{"formula": "Cd5S2Se3", "sg": "C2", "xc": "Stillinger-Weber (force field)", "atomic volume [Å³/atom]": 26.5}